[DFT-HSE06] Hg4 Te5 Zn1 in R3m, #160, (11-20) facet, 9.1-Å-thick slab: electron affinity χ = 4.00 eV
[MACE-MPA-0 (machine-learned potential)] silicon(IV) oxide in P1, #1, B substitutional on Si (B_Si) (site 2 of 4), 1 out of 8: substitution energy = 3.68 eV
[DFT-PBEsol] Ta1 W1 in Cmmm, #65: V/N = 16.5 Å³/atom
[DFT-PBE] Bi3 S4 Sb3 Se3 Te2, nanosheet: theoretical VBM–CBM gap = 0.76 eV
[DFT-PBEsol] B4 zinc monoxide, (10-10) facet, 11.4-Å-thick slab (remark: doubtful: it includes the strain energy of another functional's geometry): E_surf = 1.15 J/m2
[PBEsol+D3] Mg1 O6 Sn5 in Pmm2, #25, nanosheet, thickness of 2 layers: theoretical direct band gap = 1.595 eV
[vdW-DF-cx] As5 Ga6 P1 in P3m1, #156, Si substitutional on As (Si_As) (site 1 of 5), doped with 20% silicon: theoretical HOMO-LUMO energy gap ΔE_HL = 0.000 eV
[DFT (LDA)] Fe1 Mn1 O2 in I41/amd, #141: magnetic moment = 2.08 μB per atom
[DFT-PBEsol] rutile VO2 in P42/mnm, neutral B interstitial, 24-atom cell, V-rich: E_f = -1.86 eV
[PET-OMat-S+D3(BJ) (machine-learned potential)] PbSb2O6-type SrSb2O6 in P-31m, (11-20) surface, 8.1 Å film: E_surf = 1.43 J/m2
[DFT-PBEsol] Bi2 Fe1 O6 Sc1 in R3, #146, Mn substitutional on Fe (Mn_Fe), 1 out of 4 (remark: not the ground state): lattice constant a = 5.628 angstrom, c-axis length = 14.06 angstrom, average nearest-neighbor distance at the 6-coordinate dopant site = 2.030 angstrom, relative variation of the volume per atom = -0.214 %
[SCAN] Al8 Cu4 Y1 in Immm, #71, neutral Cu vacancy (V_Cu), 26-atom host supercell: near-Fermi-level density of states (DOS, window half-width ≈ 0.4 eV) = 0.264 states/eV per atom